Simulation summary

[HISS] Ni4Au2CuAg2 in C2/m: net magnetic moment μ = 0.43 μB per atom
[rVV10] MnCoSe2 in P-4m2 (remark: doubtful): net magnetic moment μ = 0.37 μB per atom